First-principles data

According to r2SCAN, HfGe3Si4O16 (P1) (remark: doubtful: the cell and its end members may not have kept one structure) has an energy of mixing from HfSiO4 and GeSiO4 in the P21 structure of 7.625 meV/atom.